Within DFT-HSE06, CsKAg2O2 (space group Immm) (remark: doubtful: it includes the strain energy of another functional's geometry) is found to have an E$_{mix}$ (ref. CsAgO and KAgO, both I4/mmm) of 18.82 meV atom⁻¹.